crystal; space group; case; method; result
Cu2 Rh5; Immm; uniaxial strain ∥ [001]: +1.2%; r²SCAN; "strain energy 1.455 meV atom⁻¹; uniaxial stress σ (positive in tension) 3.050 GPa"
NiPtO4; P-3m1; -2% uniaxial strain along [0001]; rVV10; "strain energy 0.716 meV atom⁻¹; uniaxial stress σ (positive in tension) -1.063 GPa"
Al1 Co2 Cu5; R-3m; uniaxial strain ∥ [0001]: +0.75%; EAM (force field); "strain energy 0.390 meV atom⁻¹; uniaxial stress σ (positive in tension) 1.348 GPa"
Ag2 Al5 Cu1; Cmmm; (010) plane strained biaxially by -0.75%; PET-MAD-S 1.6 (machine-learned potential); "strain energy 1.028 meV atom⁻¹; mean in-plane stress (negative in compression) -1.434 GPa"
Ba2 Ca1 Ru1 Se6; I4/m; (001) plane strained biaxially by -2.4%; SevenNet-0 (machine-learned potential); "strain energy 10.70 meV atom⁻¹; mean in-plane stress (negative in compression) -2.702 GPa"
Br6 Cs2 Hg1 Pd1; I4/mmm; uniaxial strain ∥ [100]: -3%; PBEsol; "strain energy 1.583 meV atom⁻¹; uniaxial stress σ (positive in tension) -0.529 GPa"
Zr2Ti4GeAs2; Amm2; +2% biaxial strain in the (001) plane; r²SCAN; "strain energy 9.373 meV atom⁻¹; mean in-plane stress (negative in compression) 4.204 GPa"
Mo1 Pt3; Pm-3m; (001) plane strained biaxially by +1.5%; SevenNet-0 (machine-learned potential); "strain energy 3.109 meV atom⁻¹; mean in-plane stress (negative in compression) 2.038 GPa"
CdI2-type hafnium diselenide; -; [11-20]–[1-100] shear strain: +2.25%; rev-vdW-DF2; "strain energy 1.863 meV atom⁻¹; shear stress σs 1.070 GPa"
TaAs (tantalum arsenide); I4_1md; uniaxial strain ∥ [100]: -2%; PBEsol; "strain energy 3.857 meV atom⁻¹; uniaxial stress σ (positive in tension) -3.901 GPa"
C1 Cl3 F3 Si1; C2/m; uniaxial strain ∥ [100]: +1.6%; rVV10; "strain energy 0.251 meV atom⁻¹; uniaxial stress σ (positive in tension) 0.242 GPa"
In4NP2As; Pm; -3% biaxial strain in the (100) plane, other dimensions held; r²SCAN; "strain energy 25.84 meV atom⁻¹; mean in-plane stress (negative in compression) -6.129 GPa"